DFT results

Sn3VS4Te4 (space group P3m1)
functional: PBEsol+DMFT
largest screened d-shell local moment in the paramagnetic phase: 2.065 μ_B
max. instantaneous d moment: 2.670 μ_B

Mo2In2C (space group P63/mmc), -1% biaxial strain in the (0001) plane
functional: PBEsol+DMFT
largest screened d-shell local moment in the paramagnetic phase: 0.103 μ_B
max. instantaneous d moment: 1.750 μ_B
effective mass enhancement: 1.103

Co2TiP2 (space group I4/mmm)
functional: PBEsol+DMFT
largest screened d-shell local moment in the paramagnetic phase: 0.225 μ_B
max. instantaneous d moment: 1.637 μ_B
effective mass enhancement: 1.399

MoZr2Li (space group P4/mmm)
functional: PBEsol+DMFT
largest screened d-shell local moment in the paramagnetic phase: 0.128 μ_B
max. instantaneous d moment: 1.726 μ_B
effective mass enhancement: 1.041

AgCuPd6Fe2 (space group Cm)
functional: PBEsol+DMFT
largest screened d-shell local moment in the paramagnetic phase: 2.892 μ_B
max. instantaneous d moment: 3.021 μ_B

MnScH5 (space group C2/c)
functional: PBEsol+DMFT
largest screened d-shell local moment in the paramagnetic phase: 0.606 μ_B
max. instantaneous d moment: 1.832 μ_B
effective mass enhancement: 1.595

Cu7Nb (space group Fm-3m), -1.6% (001) biaxial strain
functional: PBEsol+DMFT
largest screened d-shell local moment in the paramagnetic phase: 1.033 μ_B
max. instantaneous d moment: 2.012 μ_B
effective mass enhancement: 1.595

Al5AuMoTa (space group Pmm2)
functional: PBEsol+DMFT
largest screened d-shell local moment in the paramagnetic phase: 0.087 μ_B
max. instantaneous d moment: 1.698 μ_B
effective mass enhancement: 1.038

Pt3Pd2Co2 (space group Imm2)
functional: PBEsol+DMFT
largest screened d-shell local moment in the paramagnetic phase: 1.691 μ_B
max. instantaneous d moment: 1.938 μ_B
effective mass enhancement: 3.378

CuNiPtSc (space group Pmmm)
functional: PBEsol+DMFT
largest screened d-shell local moment in the paramagnetic phase: 0.027 μ_B
max. instantaneous d moment: 0.983 μ_B
effective mass enhancement: 1.099

V2WO6 (space group C2)
functional: PBEsol+DMFT
remark: not the ground state
largest screened d-shell local moment in the paramagnetic phase: 1.770 μ_B
max. instantaneous d moment: 2.074 μ_B

tetragonal perovskite MnKF3 (space group I4/mcm), ε_[001] = -1.5%, uniaxial
functional: PBEsol+DMFT
remark: not the ground state
largest screened d-shell local moment in the paramagnetic phase: 4.909 μ_B
max. instantaneous d moment: 4.918 μ_B

MgFeMnV (space group F-43m)
functional: PBEsol+DMFT
largest screened d-shell local moment in the paramagnetic phase: 1.755 μ_B
max. instantaneous d moment: 2.519 μ_B
effective mass enhancement: 2.620

Ta2WVS8 (space group Imm2), at 0.5 GPa
functional: PBEsol+DMFT
largest screened d-shell local moment in the paramagnetic phase: 0.329 μ_B
max. instantaneous d moment: 1.814 μ_B
effective mass enhancement: 1.089

Ga2Ti6C (space group Fm-3m)
functional: PBEsol+DMFT
largest screened d-shell local moment in the paramagnetic phase: 0.277 μ_B
max. instantaneous d moment: 1.632 μ_B
effective mass enhancement: 1.250

Co4NbTa (space group P6_3mc)
functional: PBEsol+DMFT
largest screened d-shell local moment in the paramagnetic phase: 0.368 μ_B
max. instantaneous d moment: 1.757 μ_B
effective mass enhancement: 1.467